Calculated properties

Formula  Space group  System  experiment  Theory  Remark  Result
TiCoNi₆  P4/mmm  -  -  DFT (r2SCAN)  -  electronic density of states near the Fermi level (within about 0.4 eV) 0.819 states/eV per atom; degree of spin polarisation around EF -67.76 %; highest spin moment of any atom 2.164 Bohr magnetons
CsKSiH6  F-43m  (110) surface, 8.6 Å film  -  hybrid DFT (HSE06)  -  theoretical direct gap Eg,dir 3.154 eV
TlAsSe₃  P2₁  neutral Se-site vacancy (V_Se) (site 2 of 3), 40-atom supercell, elemental reference states  -  DFT (PBEsol)  -  ΔEf 0.33 eV
YPt₂Al (112̄0) surface  R3̄m  6.5 Å slab  -  hybrid DFT (HSE06)  -  theoretical band gap Eg 0.00 eV
IrNi₃Si₄  R3  neutral Ir-site vacancy (V_Ir), 32-atom supercell, elemental reference states  -  MACE-MPA-0 (machine-learned potential)  -  ΔEf 1.73 eV
K₂H₆SnO₆  R3̄  neutral H-site vacancy (V_H), 60 atoms per supercell  -  DFT (PBEsol)  doubtful: the cell isn't fully relaxed  total magnetic moment per cell 1 Bohr magnetons; highest spin moment of any atom 0.622 Bohr magnetons
LaFe₂Si  R3m  -  -  DFT (PBEsol)  without LO-TO splitting  highest-frequency Γ mode without LO–TO splitting 373 cm-1
Cr₂NbMoN₄ (112̄0) surface  P3m1  4.2 Å slab  -  DFT (r2SCAN)  -  vacuum work function 3.96 eV
Sr₃HfV₂O₉  P3̄m1  -  -  hybrid DFT (HSE06)  -  electronic density of states near the Fermi level (within about 0.4 eV) 0.003 states/eV per atom; highest spin moment of any atom 0.850 Bohr magnetons
t-hafnium(IV) oxide (101) surface  -  14.6 Å slab  bulk HfO2 (phase not stated): band gap 5.6 eV  DFT (LDA)  -  theoretical band gap Eg 4.15 eV
MgLa₂  Fmmm  -  -  DFT (r2SCAN)  -  electronic density of states near the Fermi level (within about 0.4 eV) 1.155 states/eV per atom
CuAg₃Al₄O₈  R3̄m  -  -  r2SCAN+D4  -  formation enthalpy -2.23 eV/atom
Tl₃SeF (010) surface  P2₁/m  8.5 Å slab  -  BEEF-vdW  -  ionisation energy 4.55 eV
UCuAs₂  P4/nmm  -  -  DFT (r2SCAN)  -  electronic density of states near the Fermi level (within about 0.4 eV) 0.693 states/eV per atom; degree of spin polarisation around EF 74.17 %; highest spin moment of any atom 2.287 Bohr magnetons
Nb₆Mo₅Mn (001) surface  Immm  20.2 Å slab  -  HISS  -  vacuum work function 4.69 eV
Te2Se  R3m  sheet, 2 layers  -  HSE06+D3(BJ)  -  CBM effective mass 0.10 mₑ
BaIrRhP₂  I4̄m2  -  -  MACE-MPA-0 (machine-learned potential)  -  isotropic shear modulus μ (Hill approximation) 41.74 GPa; Hill Young's modulus EH 104.9 GPa; C11 170.0 GPa; C12 61.91 GPa; C13 38.80 GPa; C33 80.63 GPa
Zn₃CdGe₂Pb₂As₈  C2  -  -  DFT (r2SCAN)  -  density 6.033 g/cc; mean nearest-neighbour distance 2.493 Å; cell length a 8.337 Å; b-axis length 11.62 Å; c-axis length 8.338 Å; β angle of the conventional unit cell 90.00 degrees
Sb₃Te₂  R3̄m  -  -  DFT (r2SCAN)  -  atomic volume 32.4 Å3/atom
BaV2F6  P-31m  (11-20) surface, 11.0 Å film  -  DFT (r2SCAN)  not the ground state  ionisation energy 3.25 eV
Nb₂RhS₆  C2/m  -  -  r2SCAN+D3(BJ)  -  cell length a 11.93 Å; b-axis length 3.208 Å; c-axis length 9.952 Å; density 4.673 g/cc; mean nearest-neighbour distance 2.382 Å; β angle of the conventional unit cell 116.2 degrees
Al₂Ge₂O₇  C2/c  -  -  TPSS  -  CBM effective mass 0.39 mₑ
PbSnS₃ (010) surface  Pnma  7.8 Å slab  -  hybrid DFT (HSE06)  -  E_vac − E_CBM 3.55 eV
H₂P₂ZrO₆  -  isolated sheet  -  DFT (PBEsol)  -  E_vac − E_CBM 2.21 eV
Ta₂Nb₆AsP₇  Pm  neutral antisite Ta on the Nb sublattice (Ta_Nb) (site 2 of 6), 32-atom supercell, elemental reference states  -  OFR2  doubtful: it includes the strain energy of another functional's geometry  ΔEf 0.19 eV
TiPtPdAu  I-4m2  (100) surface, 3.9 Å film  -  DFT (PBEsol)  -  electronic density of states near the Fermi level (within about 0.2 eV) 0.954 states/eV per atom
In₈Te₂Se₃S₃  Cm  -  -  HSE06+D3(BJ)  -  CBM effective mass 0.14 mₑ
Ir₄CoAl₅  P4/mmm  -  -  PET-OMat-S (machine-learned potential)  -  formation enthalpy -0.89 eV/atom
NaH₃O₂  Pbca  neutral H-site vacancy (V_H) (site 3 of 3), 48-atom supercell, elemental reference states  -  SevenNet-l3i5+D3(BJ) (machine-learned potential)  -  ΔEf 2.81 eV
Zr₄SnC₂Sb (112̄0) surface  P6̄m2  6.7 Å slab  -  DFT (LDA)  doubtful: it includes the strain energy of another functional's geometry  E_surf 2.07 J m-2
Ca₂GeS₄ (001) surface  Fddd  11.3 Å slab  -  DFT (PBEsol)  -  ionisation energy 6.10 eV
Ba₂Sc₂O₅  Cm  N-on-O substitution (N_O) (4-fold site), 1 out of 20  -  hybrid DFT (HSE06)  -  substitution energy 5.52 eV